Computed values

Co(CO)4* → Co(CO)3* + CO* on CH3-precovered (5.1 nm⁻²) Co/Si-terminated CoSi(100), 1.17 nm² cell / rev-vdW-DF2 (remark: this method missed its lab check on clean surfaces' barriers; the barrier may be too low, as DFT didn't follow the whole path; no saddle was found on the path; the clean surface's value is doubtful) / E_max(covered) − E_max(clean) along the proposed path, each referenced to the gas: 0.58 eV